Computed values

Task: estimate the HISS result for interstitial O in amorphous InGaZnO4 of low density (5.24 g/cm³) (at a site where it rests at charge 0 as a peroxide ion, with O bonded to In at 2.18 Å, In at 2.21 Å, and O bonded to Ga at 1.96 Å, In at 2.22 Å) (remark: a learned potential made the glass; not checked against measurements, and a related check on crystals missed; one site in one model).
Answer: (0/2-) transition level below the conduction band 1.71 eV and (0/2-) transition level above the valence band 1.74 eV

Task: estimate the DFT (r2SCAN) result for the N_O defect in amorphous Ga2O3 (at an O site with original Ga–O bond lengths of 1.82, 1.84 and 1.89 Å) (remark: a learned potential made the glass; not checked against measurements, and a related check on crystals missed; the RPA puts such levels lower in energy; one site in one model).
Answer: (+/-) transition level below the conduction band 0.99 eV